DFT results

1. TiMnRhGe [F-43m]: HSE calculated VBM–CBM gap 1.03 eV
2. Mg2Zn4S5Se [P3m1, No. 156]: HISS calculated VBM–CBM gap 3.33 eV
3. ordered Hf0.5Ti0.5Se2 [P2/m, No. 10], biaxially strained by +1% in the (100) plane: TM (remark: doubtful: the gap is so narrow that the bands may be crossed or inverted) calculated VBM–CBM gap 0.05 eV
4. ordered Hf0.75Ti0.25RhP [P-43m, No. 215], cell parameters taken from Hf3TiRh4As4: EV93 calculated VBM–CBM gap 1.05 eV
5. Ag2HgGeS3Te [Cm, No. 8], biaxially strained by +1.5% in the (001) plane: GW (G0W0 from r2SCAN) (remark: doubtful) calculated VBM–CBM gap 0.68 eV
6. Hf2SnS4Se2 [P-3m1], +5.4% shear strain between [0001] and [1-100]: HSE06+D3 calculated VBM–CBM gap 1.22 eV
7. Sn2TiS3Se3 [P3m1, No. 156], at 1 GPa: DSH calculated VBM–CBM gap 1.20 eV
8. 2H-YCuO2 [P63/mmc]: DD-RSH-CAM calculated VBM–CBM gap 4.95 eV [experiment: YCuO2 (phase not stated): optical gap = 3.5 eV]
9. ordered In0.2Al0.8Sb [Imm2, No. 44], biaxially strained by +1.5% in the (001) plane: r2SCANh calculated VBM–CBM gap 1.64 eV
10. SrBaNI [P63mc, No. 186]: r2SCANh calculated VBM–CBM gap 2.55 eV
11. TaWNb2C4 [Pmm2], on the lattice of TaWMo2C4: HSE12s+SOC calculated VBM–CBM gap 0.00 eV
12. FeCu4S4 [I-42m], at 3 GPa: PBEsol+DMFT calculated VBM–CBM gap 0.00 eV
13. Ga6As5Sb [P3m1, No. 156]: LDA calculated VBM–CBM gap 0.00 eV
14. ordered Sr0.5Ca0.5InSn4 [C2/m, No. 12]: HISS calculated VBM–CBM gap 0.00 eV
15. Cd2OS [I-42d, No. 122]: r²SCAN calculated VBM–CBM gap 0.65 eV
16. YCoRuP2 [F222, No. 22]: GGA-PBEsol calculated VBM–CBM gap 0.00 eV